DFT results

Formula & System & Theory & Remark & Result \\
\hline
amorphous In-Ga oxide (In:Ga = 1:2) & In atom (bonded to 5 O and 1 H; to 5 O without the defect; 2.12 Å from the defect) at an O vacancy holding one H (charge +1; as H on metal; the missing O was bonded to 4 In; nearest metals In at 2.1 Å, In at 2.2 Å, In at 2.3 Å, Ga at 3.3 Å and In at 3.6 Å) & LAK on r²SCAN geometries & such values missed their lab check, which had only other elements; a learned potential made the glass & ¹¹⁵In nuclear quadrupole coupling constant (C_Q) 159 MHz \\
gaseous ZrOCl & name: chlorooxozirconium & ωB97M-V//ωB97X-D3(BJ) & - & Zr 5s AO contribution to the ionized MO (vertical ionization) 49 %; Zr 4d AO contribution to the ionized MO (vertical ionization) 42 %; weight of the vertical-ionisation hole orbital outside the span of the occupied free-atom shells 7 %; √⟨r²⟩ of the orbital emptied upon vertical ionization 1.8 Å \\